Simulation summary

AcGaS₃ (actinium gallium sulfide) in C2/m, No. 12; r2SCAN+rVV10; S 3p orbital occupancy per atom: 4.6; band center ε_3p − E_VBM of occupied S states: -2.01 eV
Cs2Ga3(As3O10)(AsO4)2 in C2/c; r2SCAN meta-GGA; Cs 5p orbital occupancy per atom: 6.0; band center ε_5p − E_VBM of occupied Cs states: -5.59 eV; Ga 4s orbital occupancy per atom: 0.5; band center ε_4s − E_VBM of occupied Ga states: -6.55 eV; Ga 4p orbital occupancy per atom: 0.8; band center ε_4p − E_VBM of occupied Ga states: -4.27 eV
BaLa₂P (barium lanthanum phosphide) in R3m, No. 160; r2SCAN+rVV10; Ba 5p orbital occupancy per atom: 6.0; mean energy of the filled barium 5p states measured from the Fermi level: -14.37 eV; La 5d orbital occupancy per atom: 2.2; mean energy of the filled lanthanum 5d states measured from the Fermi level: -1.63 eV; La 4f orbital occupancy per atom: 0.1; mean energy of the filled lanthanum 4f states measured from the Fermi level: -1.82 eV
Ca2V2O7 in P-1; r2SCAN meta-GGA; V 3d orbital occupancy per atom: 2.9; band center ε_3d − E_VBM of occupied V states: -2.99 eV; O 2p orbital occupancy per atom: 4.9; band center ε_2p − E_VBM of occupied O states: -1.86 eV